Computed values

| Formula | Space group | System | Method | Remark | Result |
|---|---|---|---|---|---|
| gas-phase reaction MgCl(NMe2) → MgCl + NMe2 | - | - | ωB97M-V//PBE0-D3(BJ) | not checked against measurements | bond-breaking enthalpy at 298 K 281.0 kJ/mol; ΔG (298 K, 1 bar) 233 kJ/mol; ΔG (500 K, 1 bar) 200 kJ/mol; ΔG (700 K, 1 bar) 167 kJ/mol |
| amorphous HfO2 with 6.7 OH per nm² | - | C atom (bonded to 3 H and C) of intact adsorbed EtSH, coverage 0.84 per nm² | r2SCAN ΔSCF on r2SCAN+rVV10 geometries | not checked against measurements; one small patch, and a learned potential made the glass | binding-energy shift of the C 1s photoelectron peak relative to C attached to 3 H and one C in gaseous ethanethiol -1.17 eV; initial-state part of the C 1s shift (relative to C bonded to 3 H and C in gaseous EtSH) 0.03 eV; final-state (screening) part of the C 1s shift (relative to C bonded to 3 H and C in gaseous EtSH) -1.20 eV |
| clean InP(110) surface after uptake of 16.3 Cl atoms/nm² | - | removal of one surface atom as InCl(g), 1.47 nm² supercell | rev-vdW-DF2//r2SCAN+rVV10 | not checked against measurements; a rebuilt layer, which a real surface needn't reach; an upper bound | lowest removal energy found among the sites, with any ligands supplied by the surface 2.19 eV |
| reaction MoOCl4(g) + 5 BH3(g) → Mo(s) + 4 BH2Cl(g) + BH2OH(g) + 2 H2(g) | - | - | ωB97M-V with measured sublimation enthalpies | this method missed its lab check | ΔH_rxn(298 K) -6.19 eV |
| gaseous c-Si6H12⁻ | - | doublet, anion of: cyclohexasilane | ωB97X-D3(BJ) | - | algebraically smallest Hirshfeld charge of an individual SiH2 moiety -0.23 e; highest q_Hirshfeld among the SiH2 groups -0.10 e; minimum Hirshfeld spin population of an individual SiH2 moiety 0.03; maximum Hirshfeld spin population on a single SiH2 group 0.32 |
| α-quartz SiO2 | P3221 | As on Si's site, in its lowest form at each charge | HSE | not checked against measurements | formation energy relative to the unstrained crystal at -1.5% hydrostatic volume strain, charge +1, Fermi energy at the valence band edge -28 meV; formation energy relative to the unstrained crystal at +1.5% hydrostatic volume strain, charge +1, Fermi energy at the valence band edge 33 meV; strain-induced shift in formation energy under -2% in-plane biaxial strain on (001), q = +1, EF = E_VBM -82 meV; strain-induced shift in formation energy under +2% in-plane biaxial strain on (001), q = +1, EF = E_VBM 106 meV; change in defect formation energy at -1% strain under uniaxial stress along [100] for charge state +1, most favorable orientation, Fermi level at the VBM -23 meV; change in defect formation energy at +1% strain under uniaxial stress along [100] for charge state +1, most favorable orientation, Fermi level at the VBM 27 meV |
| wurtzite AlN | P63mc | Sc on Al's site | r2SCAN with HSE06 band edges + a polaron self-interaction correction | less sure for a partly filled d or f shell; the host's gap may be too narrow | (+/0) thermodynamic transition level above the valence band edge 0.14 eV; donor ionization energy (+/0) 5.46 eV |
| polar o-HfO2 with 6.25% of the cations replaced by Nd and 1.56% of the O sites left vacant as compensation | - | zero stress, one Hf30Nd2O63 special quasirandom structure (SQS) | DFT-LDA | - | direction-averaged clamped-strain static permittivity 21.7; static relative permittivity εr along the long axis a at constant strain 19.3; clamped static relative permittivity along b 23.4; polar-axis (c) static dielectric constant, strain-clamped 22.4 |
| Ba-doped, O-deficient tetragonal HfO2 (P42/nmc) with Ba on 3.12% of cation sites and compensating vacancies on 1.56% of O sites | - | εxx = εyy = +2% referred to the polar phase's (001) plane, this phase's own lowest-energy orientation, one SQS realization, Hf31BaO63 | r2SCAN+rVV10 | the tetragonal cell is distorted, and is tetragonal only on average | unit-cell volume per cation site 34.58 Å3; half the trace of the in-plane stress tensor (tensile positive) 5.7 GPa |
| InAs | F-43m | As on In's site at the coherent twin boundary on (111), a rotation twin, charge 0 | r²SCAN | not checked against measurements | segregation energy at the site closest to the fault plane (negative = bound) -0.017 eV; segregation energy at the lowest-energy site near the fault (negative = bound) -0.047 eV; Δγ per 1% of sites (dilute random solution estimate) -0.6 mJ/m² |
| gas-phase dissociative ionization e⁻ + MoCl2(NCMe) → MoCl(NCMe)⁺ + Cl + 2 e⁻ | - | NCMe: acetonitrile | PBE0-D3(BJ)//ωB97X-D3(BJ) | not checked against measurements | Eth (thermochemical, 0 K) 11.03 eV |
| Ti on W's site in amorphous WN | - | mean over sites | PBEsol on r2SCAN geometries | not checked against measurements; a learned potential made the glass | site-substitution energy against elemental bulk Ti and W -2.35 eV |
| 3C-silicon carbide | F-43m, no. 216 | K_C | r2SCAN with HSE06 band edges | - | highest stable charge q 4 e; minimum stable charge state 0.00 e |
| oxygen interstitial (O_i) in a-In-Ga-Zn-O with In:Ga:Zn = 2:1:1 | - | at a site where it rests at charge 0 as a peroxide ion, with O bonded to In at 2.25 Å, In at 2.38 Å, In at 2.43 Å, and O bonded to In at 2.27 Å, Ga at 2.34 Å, In at 2.47 Å, Fermi level at the conduction band minimum, against ½O2 | HISS | a learned potential made the glass; not checked against measurements, and a related check on crystals missed; one site in one model | charged-state formation energy (q = 0) 0.88 eV |
| gaseous Ru(acac)2 | - | name: bis(acetylacetonato)ruthenium | binary-encounter-Bethe (BEB) theory on Hartree-Fock orbitals with an ωB97M-V threshold | not checked against measurements; Hartree-Fock's electronic state may differ from DFT's | total ionisation cross section σ_ion for 50 eV electrons 29.8 Å²; total ionisation cross section σ_ion for 70 eV electrons 32.4 Å²; total ionisation cross section σ_ion for 100 eV electrons 32.4 Å²; total ionisation cross section σ_ion for 200 eV electrons 26.7 Å²; total ionisation cross section σ_ion for 500 eV electrons 16.2 Å²; total ionisation cross section σ_ion for 1000 eV electrons 9.93 Å² |
| gas-phase reaction Cu(Me-amd)2 → Cu(Me-amd) + Me-amd | - | Me-amd: N,N'-dimethylacetamidinato | ωB97M-V//PBE0-D3(BJ) | not checked against measurements | bond-breaking enthalpy at 298 K 266.7 kJ/mol; ΔG (298 K, 1 bar) 216 kJ/mol; ΔG (500 K, 1 bar) 177 kJ/mol; ΔG (700 K, 1 bar) 137 kJ/mol |